## O-deficient site (V_O) with added N close to the a-HfO2/a-In3GaZn2O8 interface, 0.0 Å deep in a-HfO2, measured from interface 2
HISS results
remark: one site in one model; includes a wider rearrangement of the stack; the same calculation in HSE06 missed its lab check
transition level above valence band of amorphous In3GaZn2O8 (+4/+2): 1.71 eV

## rutile (titania), Os substituting for Ti (Os_Ti), net spin moment: 3 μB for charge +1, 2 μB for charge 0
HISS results
remark: depends on the cell's size; the host also self-traps holes; such barriers missed their lab check, and real ones can be far lower
classical capture barrier from the configuration-coordinate curves (hole capture at charge 0): 0.88 eV
Marcus capture barrier (hole capture at charge 0): 0.88 eV

## diffusion of the interstitial O along the coincidence interface of C54 TiSi2(001) with two sheets of graphene, matched at 1:4 surface cells, rotated by 0.1°, graphene strained by -2.8% and -3.4%, with a the shortest axis and c the longest
rev-vdW-DF2 results
remark: the same calculation in r2SCAN missed its lab check; an idealized interface
segregation energy from the same defect in bulk TiSi2 (negative if bound): -2.56 eV

## Ru atom inserted into amorphous WO3, q = +2, ensemble mean over amorphous models, lowest-energy site in each
r²SCAN results
remark: this method missed its lab check; a learned potential made the glass
distance from Ru to its nearest atom: 1.90 Å

## amorphous Ga-Zn oxide (Ga:Zn = 5:1), Zn atom (bonded to 4 O; 3.07 Å from the defect) at interstitial H (charge +1; as a hydroxyl; nearest metals Ga at 2.3 Å, Zn at 2.3 Å, Ga at 2.6 Å, Ga at 2.7 Å and Ga at 2.8 Å)
HSE06 on r2SCAN geometries results
remark: such values missed their lab check; a learned potential made the glass; includes a lasting rearrangement of the glass
quadrupole coupling C_Q of ⁶⁷Zn: 20.7 MHz

## hydroxylated wurtzite ZnO(10-10) with 3.0 terminal OH, 3.0 bridging OH and 3.0 H2O per nm², surface O atom (bonded to H and 3 Zn; donating an H bond to O; 1.8 Å below the adsorbate-free surface's top heavy atom) beside reacted hexafluoroacetylacetone (enol) (split into C5HF6O2 (on Zn) and H (on O)), adsorption density 0.75 nm⁻²
r2SCAN on r2SCAN+rVV10 geometries results
remark: other products may be lower
Bader charge of O (ground state): -1.31 e
Bader charge of O (with the core hole, counting its charge): -0.85 e

## GaN (10-10) slab with every top Ga bonded to one OH and every top N to one H, plus 8.1 adsorbed HF per nm², simulation cell with a 0.99 nm² cross-section parallel to the surface
r2SCAN+rVV10 results
remark: a rebuilt layer, which a real surface needn't reach
mean Bader charge before the modification (surface Ga bonded to 1 F of the added atoms): 1.75 e
mean Bader charge after the modification (surface Ga bonded to 1 F of the added atoms): 1.81 e
mean length of the intact back bonds to N before the modification (surface Ga bonded to 1 F of the added atoms): 1.945 Å
mean length of the intact back bonds to N after the modification (surface Ga bonded to 1 F of the added atoms): 1.930 Å

## reaction Ir(hfac)(CO)2* → Ir(CO)2* + hfac* on Ir(211) precovered with 5.5 H per nm², 1.82 nm² cell, hfac: hexafluoroacetylacetonate
RPBE//rev-vdW-DF2 results
activation barrier from the adsorbed reactant: 0.10 eV
energy of the transition state relative to the gas-phase reactant: -0.10 eV
energy of the transition state less that on the clean surface, both relative to the gas: 1.47 eV

## AlInP2 (P-4m2), Br substituting for P (Br_P)
r2SCAN with HSE06 band edges results
transition level above valence band (+2/0): 1.54 eV
transition level below conduction band (+2/0): 0.72 eV

## aqueous cleavage of the Sn-O bond of Sn(OH)3-OZn(OH)(H2O)2 (a cluster model of an oxide of In, Ga, Zn or Sn, such as IGZO or ITO) by H2O2 (keeping its O-O bond), extra explicit waters: 3, etchant: 1 M, path: new group binds to the metal first
ωB97M-V/SMD//B3LYP-D4 results
remark: this method missed its lab check; includes the metal's uptake of water; the metal may hold too few waters; forms with a further bridge, which can be much lower, were left out
electronic energy of the product complex relative to the separated reactants: -137.3 kJ/mol

## gaseous GaCl3(NH3), name: amminetrichlorogallium
binary-encounter-Bethe (BEB) theory on G0W0 levels//ωB97X-D3(BJ) results
remark: not checked against measurements
total electron-impact ionization cross section at 100 eV: 15.4 Å²
total electron-impact ionization cross section at 200 eV: 12.3 Å²
total electron-impact ionization cross section at 500 eV: 7.39 Å²
total electron-impact ionization cross section at 1000 eV: 4.57 Å²

## reaction 3 Hf(N(CH3)2)3Cp(g) + 3 N2H4(g) → Hf3N4(s) + 3 CpH(g) + 9/2 C2H4(g) + 9 HCN(g) + 15 H2(g) + 2 NH3(g)
RPBE//rev-vdW-DF2 results
remark: this method missed its lab check, putting depositions too far uphill
electronic reaction energy: 13.09 eV
reaction free energy with each gas at 1 bar (200 °C): -9.38 eV
reaction free energy with each gas at 1 bar (300 °C): -13.15 eV
reaction free energy with each gas at 1 bar (400 °C): -16.92 eV

## diamond cubic Si (Fd-3m), K on Si's site, neutral, 1 unpaired electron, K relaxed off the site
r2SCAN + T-matrix and Boltzmann transport results
remark: this method missed its lab check; leaves out scattering by the defect's spin or reorientation; rough, as an atom is too loosely held to be harmonic
lattice thermal conductivity at 300 K (1e17 defects/cm³): 164 W/(m K)
lattice thermal conductivity at 300 K (1e18 defects/cm³): 155 W/(m K)
lattice thermal conductivity at 300 K (1e19 defects/cm³): 116 W/(m K)
lattice thermal conductivity at 300 K (1e20 defects/cm³): 52.2 W/(m K)

## In-Ga-Zn oxide (amorphous, 3:1:1 metal atomic ratio), O atom (bonded to 1 In, 1 Ga and 2 Zn; 2.99 Å from the defect) at an O vacancy with one H 3.6 Å away (charge -1; as H on metal; the missing O was bonded to 2 In and 1 Zn; the metals nearest to the vacant site are In at 1.6 Å, In at 2.1 Å, In at 2.2 Å, Zn at 2.6 Å and Zn at 3.1 Å)
HSE06 on r2SCAN geometries results
remark: such values missed their lab check; a learned potential made the glass; it may ionize in a larger cell; metals trap two of the electrons, and in HSE06 such forms are almost never as stable as charge +1
quadrupole coupling C_Q of ¹⁷O: 1.69 MHz

## Al diffusion along the (11-23)[1-100] symmetric tilt grain boundary in hcp Ru
GGA-PBEsol results
remark: the same calculation in r2SCAN missed its lab check
segregation energy from its most stable site in bulk Ru (negative if bound): -0.84 eV

## beta-silicon nitride (P63/m), Re substituting for Si (Re_Si), charge +1, spin 1, about Cs symmetry, nucleus: Si with 4 N at 1.73 to 1.76 Å, 3.25 Å from the atom with the most spin, mean of 2 alike
HSE results
remark: the isotropic part lacks core polarization
principal ²⁹Si hyperfine value (smallest in size): -13.3 MHz
principal ²⁹Si hyperfine value (middle in size): -13.5 MHz
principal ²⁹Si hyperfine value (largest in size): -17.5 MHz

## zinc-blende SiGe (F-43m), Ni on Si's site, an ordered alloy, charge +1, spin 1/2, about C3v symmetry, nucleus: Si with 4 Ge at 2.40 Å, 7.84 Å from the atom with the most spin, mean of 3 alike
r2SCAN on HSE06 geometries results
remark: sensitive to the k-mesh
net spin on the atom (in its Voronoi cell): 0.010 electrons

## HfO2 (Pca21), Y on Hf's site, charge 0, spin 1/2, about C1 symmetry, nucleus: Hf with 7 O at 2.09 to 2.21 Å, 2.13 Å from the atom with the most spin
PBEsol on HSE06 geometries results
remark: a lower, rearranged state exists; the defect's images may have set the spin's place; the electron may be partly the host's own; the isotropic part lacks core polarization
isotropic ¹⁷⁷Hf hyperfine coupling a: -13.0 MHz
axial ¹⁷⁷Hf hyperfine coupling b (A∥ = a + 2b): -0.37 MHz

## zinc-blende GaP (F-43m), Mo on Ga's site, net spin 1 μB at charge 0 and 0 μB at charge -1
HSE results
mass-weighted displacement ΔQ between the charge states (0/-1): 0.95 amu^½ Å
largest displacement of an atom between the charge states (0/-1): 0.03 Å

## initially bare ZrN(100), after adsorbing 2.4 H per nm², removal of one surface atom as ZrH(g), 0.84 nm² cell
RPBE//r2SCAN+rVV10 results
remark: not checked against measurements; an upper bound
removal energy (at the easiest site found, with any ligands taken from the surface): 7.61 eV

## Al/Ru-terminated RuAl(110) with one Ru atom 4.2 Å below the surface replaced by Sn
rev-vdW-DF2 results
remark: this method missed its lab check on pure metals
substitution energy (Sn taken from solid α-Sn, Ru returned to solid Ru): 1.39 eV

## amorphous Ga-Zn mixed oxide with a molar Ga-to-Zn ratio of 1:1, O atom (bonded to 2 Ga and 1 Zn; 2.87 Å from the defect) at an O vacancy (charge +2; the missing O was bonded to 2 Ga and 1 Zn; nearest metals Ga at 3.0 Å, Zn at 3.0 Å, Ga at 3.0 Å, Ga at 3.0 Å and Ga at 3.7 Å)
LAK on r2SCAN geometries results
remark: such values missed their lab check; a learned potential made the glass; includes a lasting rearrangement of the glass
quadrupole coupling C_Q of ¹⁷O: 3.66 MHz

## Ni(tmeda)Cl2* + Al(C2H5)2* -> Ni(tmeda)Cl* + Al(C2H5)2Cl* on the Al-terminated (100) surface of NiAl, tmeda: tetramethylethylenediamine
harmonic transition-state theory on r2SCAN+rVV10//rev-vdW-DF2 results
remark: the same calculation in rev-vdW-DF2 missed its lab check on barriers; further bonds break past the saddle
log10 of the forward rate constant in s⁻¹ (200 °C, per site at unit coverages): 7.8
log10 of the forward rate constant in s⁻¹ (300 °C, per site at unit coverages): 8.5
log10 of the forward rate constant in s⁻¹ (400 °C, per site at unit coverages): 9.0
log10 of the backward rate constant in s⁻¹ (300 °C, per site at unit coverages): 8.9

## interstitial H near the interface of HfO2 on GaN(0001), 0.1 Å into the GaN from interface 2, the N face, (000-1), of GaN against HfO2, bonded to 1 N at charge +1, bonded to 2 Hf at charge -1, Fermi level at the VBM of GaN, against H2 molecules
HSE results
remark: one site in one model; the H stays a proton, with its electrons on the stack's own atoms; not checked against measurements
formation energy (charge 0): 1.15 eV

## TiN (titanium mononitride) (Fm-3m), substrate-free layer, 1.06 nm thick, parallel to the (100) plane, 5-atomic-layer slab, ordered F adsorption on the top side at a coverage of 5.6 × 10¹⁴ atoms/cm²
r²SCAN results
remark: not checked against measurements
adsorption energy per F atom (against ½ F2, negative if bound, without zero-point energy): -4.41 eV

## 4H-silicon carbide (P63mc), Nb substituting for Si (Nb_Si), 4H polytype, charge 0, spin 1/2, on the quasi-cubic site of Si, about C1 symmetry, nucleus: Nb with 4 C at 2.02 to 2.12 Å, part of the defect and with the most spin
HSE results
remark: transition-metal guests' couplings missed their lab check; not fully relaxed; the orbital term is left out, and may be large
axial ⁹³Nb hyperfine coupling b (A∥ = a + 2b): -74.0 MHz

## the product complex of the gas-phase ligand exchange SiHCl3 + Ga(CH3)3 → SiHCl2CH3 + Ga(CH3)2Cl, singlet
r2SCAN-D4//ωB97X-D3(BJ) results
remark: not checked against measurements
enthalpy at 298 K relative to the separated reactants: -101.9 kJ/mol

## CH3CH2CH3 on Pt(111)
detailed balance with unit sticking on r2SCAN+rVV10//rev-vdW-DF2 results
remark: the same calculation in rev-vdW-DF2 missed its lab check on binding energies
log10 of the desorption rate constant in s⁻¹ (200 °C): 9.5
log10 of the desorption rate constant in s⁻¹ (300 °C): 10.4
log10 of the desorption rate constant in s⁻¹ (400 °C): 11.1

## bare α-Al2O3(0001), reaction Ta(NMe2)5 → Ta(NMe2)4* + NMe2* (dissociative adsorption), calculated in a cell of 1.37 square nanometers
r2SCAN+rVV10 results
highest occupied level of the slab (before the step, relative to vacuum): -6.70 eV
lowest unoccupied level of the slab (before the step, relative to vacuum): -1.34 eV
change in the cell's outward dipole (with the products adsorbed, from the surface before the step): 0.90 e Å

## quartz (silicon dioxide) (P3221), defect pair of C substituting for O and interstitial K (C_O–K_i), charge 0, spin 1/2, about C1 symmetry, nucleus: Si with 3 O at 1.60 to 1.64 Å and 1 C at 1.84 Å, 1.84 Å from the atom with the most spin
HSE results
remark: the isotropic part lacks core polarization
principal ²⁹Si hyperfine value (smallest in size): 39.4 MHz
principal ²⁹Si hyperfine value (middle in size): 42.4 MHz
principal ²⁹Si hyperfine value (largest in size): 43.9 MHz

## unsupported (111) nanosheet comprising 6 cationic layers of m-ZrO2 (P21/c), bare surfaces, 1 Ge at Zr sites per 49 Å² cell, dopants in the cation layer just below the surface
one-shot HSE06 on r2SCAN+rVV10 orbitals and geometries results
remark: not checked against measurements
solution energy (taking up rutile GeO2 and giving off monoclinic ZrO2): 0.725 eV per Ge

## SiO2 on Si(110), Si atom (bonded to 1 O at 1.62 Å and 3 Si at 2.33 to 2.34 Å; bonded to the added O; 9.0 Å into the Si from the interface) at interstitial O (charge 0; 7.9 Å into the Si from the interface) in a stack
PBEsol ΔSCF on HSE06 geometries results
remark: atoms' shifts narrowly missed their lab check; one small model of the interface; the frozen core made Si's shifts 12% too large in test molecules
core-level Si 2p binding-energy shift (relative to the same atom without the defect): 0.52 eV
initial-state part of the Si 2p shift (relative to the same atom without the defect): 0.23 eV
final-state (screening) part of the Si 2p shift (relative to the same atom without the defect): 0.29 eV